Formula & System & Method & Remark & Free surface segregation energy, bulk TiSi$_2$ interstitial site → TiSi$_2$ fracture surface (negative when surface-bound) [eV] \\
\hline
H_i at the C54-TiSi$_2$(001)/TiN(111) CSL interface (Ti-terminated TiN) & interfacial area of 1.38 nm² per solute, 7:19 surface-cell matching, rotated 4.2°, strains of -3.1% and -3.6% applied to TiN, a the shortest and c the longest lattice axis & r2SCAN & not checked against measurements; an idealized interface, with no sites tried inside the TiN; may not be fully relaxed; the host has moments that may be an artifact; the interface was relaxed in a higher electronic state; the conductor would break within itself first & -0.78 \\
interstitial C at the coincidence interface of C54 TiSi2(001) with Si-terminated 3C-SiC(111) & interfacial area of 0.59 nm² per solute, 3:7 surface-cell matching, rotated 10.7°, strains of 1.6% and 1% applied to SiC, a the shortest and c the longest lattice axis & r2SCAN & not checked against measurements; an idealized interface, with no sites tried inside the SiC & -2.01 \\